First-principles data

When ordered CdS$_{0.5}$Se$_{0.25}$Te$_{0.25}$ (Cm) is calculated with DFT (r2SCAN), the hole eff. mass (directional harmonic avg.) is 0.336 m_e, the Voigt–Reuss–Hill shear modulus is 15.10 GPa, the Young's modulus (Voigt–Reuss–Hill average) is 41.23 GPa, the ν (Hill average) is 0.365 and the polycrystalline longitudinal sound velocity is 3.685 km/s.
When Al$_{2}$SiTe (I$\bar{4}$2d) is calculated with DFT (LDA), the hole eff. mass (directional harmonic avg.) is 0.245 m_e, the Voigt–Reuss–Hill shear modulus is 30.26 GPa, the Young's modulus (Voigt–Reuss–Hill average) is 77.60 GPa, the elastic stiffness constant C$_{11}$ is 86.25 GPa and the elastic stiffness constant C$_{12}$ is 45.90 GPa.
When ordered Hf$_{0.25}$Zr$_{0.75}$S$_{0.25}$Se$_{1.75}$ (P3m1) is calculated with r2SCAN+rVV10, the hole eff. mass (directional harmonic avg.) is 0.291 m_e.
When ordered Cs$_{0.5}$K$_{0.5}$PO$_{2}$ (C2) is calculated with DFT (r2SCAN) (remark: doubtful), the hole eff. mass (directional harmonic avg.) is 3.889 m_e.
We ran DFT-PBEsol on BeZn5Se6 (P3m1) and found that its hole eff. mass (directional harmonic avg.) is 0.304 m_e, its Voigt–Reuss–Hill shear modulus is 30.07 GPa, its Young's modulus (Voigt–Reuss–Hill average) is 78.40 GPa, its elastic stiffness constant C$_{11}$ is 107.0 GPa and its elastic stiffness constant C$_{12}$ is 49.05 GPa.
We ran DFT (LDA) on B7N4P3 (I-4m2) and found that its hole eff. mass (directional harmonic avg.) is 0.350 m_e.
When Cd$_{6}$TeSe$_{5}$ (Cm) is calculated with DFT-PBEsol (remark: doubtful: the gap is so narrow that the bands may be inverted), the hole eff. mass (directional harmonic avg.) is 0.133 m_e.
We ran rVV10 on SnPb3F4Br4 (Cm) (remark: doubtful) and found that its hole eff. mass (directional harmonic avg.) is 0.451 m_e.
When CsAgSi$_{2}$ (P4$_{2}$/mmc) is calculated with DFT-PBEsol, the hole eff. mass (directional harmonic avg.) is 0.543 m_e and the highest phonon frequency at q = 0 for the cell used in the calculation is 698.0 cm^-1.
We ran DFT (r2SCAN) on Ag$_{3}$H$_{2}$F (I4/mmm) (remark: doubtful) and found that its hole eff. mass (directional harmonic avg.) is 0.277 m_e.
When Ba$_{6}$ZrSe$_{5}$S$_{3}$ (Fmm2) is calculated with optB88-vdW, the hole eff. mass (directional harmonic avg.) is 0.681 m_e and the alloy formation enthalpy from the Fm$\bar{3}$m parent compounds Ba$_{6}$ZrS$_{8}$ and Ba$_{6}$ZrSe$_{8}$ is 10.92 meV per atom.
We ran DFT-PBEsol on PbCd$_{2}$SeS$_{2}$ (Cm) and found that its hole eff. mass (directional harmonic avg.) is 1.172 m_e and its highest phonon frequency at q = 0 for the cell used in the calculation is 285.1 cm^-1.
When Rb$_{2}$KNbO$_{4}$ (I$\bar{4}$2m) is calculated with DFT-PBEsol, the hole eff. mass (directional harmonic avg.) is 2.924 m_e, the Voigt–Reuss–Hill shear modulus is 9.11 GPa, the Young's modulus (Voigt–Reuss–Hill average) is 24.95 GPa, the elastic stiffness constant C$_{11}$ is 39.43 GPa and the elastic stiffness constant C$_{12}$ is 24.71 GPa.
When ordered RbBa$_{0.5}$Sr$_{0.5}$Sb (P$\bar{4}$m2) is calculated with SCAN+rVV10, the hole eff. mass (directional harmonic avg.) is 1.124 m_e.
We ran DFT (r2SCAN) on Ca$_{2}$CN$_{2}$O (R$\bar{3}$m) and found that its hole eff. mass (directional harmonic avg.) is 1.065 m_e.
We ran HSE03 on AgCuCo$_{2}$O$_{4}$ (P$\bar{6}$m2) (remark: doubtful) and found that its hole eff. mass (directional harmonic avg.) is 7.122 m_e.